Computed values

gaseous PtOBr, name: bromooxoplatinum | ωB97M-V//ωB97X-D3(BJ) (remark: a ground state's spin is unsure; spin-contaminated) | ΔE_relax (cation, neutral geometry → cation geometry): -0.11 eV | ΔE_relax (anion, neutral geometry → anion geometry): -0.63 eV
dried amorphous SiO2 surface with strained, exposed Si and a free OH density of 1.4 nm⁻², C atom (bonded to 2 H and 2 C; the lower in binding energy of 2 such) of intact adsorbed BuSH, at a coverage of 0.69/nm² | PBEsol ΔSCF on r²SCAN+rVV10 geometries (remark: its lab check passed, but had no case like this; one small patch, and a learned potential made the glass; the surface is metastable, as it has a lower form) | binding energy E_b of the carbon 1s level with respect to the vacuum level of the surface without adsorbates (calibrated to one measured line): 290.73 eV
a-InGaZnO4 (low density, 5.24 g/cc), O atom (neighbours Zn at 1.84 Å (which has 4 O), In at 2.09 Å (5 O), In at 2.14 Å (5 O); 2.79 Å from the defect) at an O vacancy (charge +2; the missing O was bonded to 1 Ga and 3 Zn; nearest metals Zn at 1.8 Å, Ga at 2.0 Å, Zn at 2.8 Å, Zn at 2.8 Å and In at 3.5 Å), 1 eV line broadening, absolute energy scale set by the measured peak of ZnO | r²SCAN with a full core hole (remark: such values missed their lab check; a learned potential made the glass; includes a lasting rearrangement of the glass) | leading-edge position of the O K-edge XAS at σ_abs = 0.25 Mb: 531.51 eV | O K-edge absorption centroid position in the 528–548 eV window: 538.67 eV | energy position of peak 1 of 3 in the O K-edge X-ray absorption near-edge structure: 533.1 eV | photon energy of O K-edge absorption peak 2 of 3: 537.7 eV | O K-edge XANES peak position (peak 3 of 3): 544.6 eV
gas-phase reaction SbH2(NEtMe) → SbH3 + MeN=CHMe | ωB97M(2)//PBE0-D3(BJ) (remark: not checked against measurements) | enthalpy of activation at 298 K (one step): 266.2 kJ/mol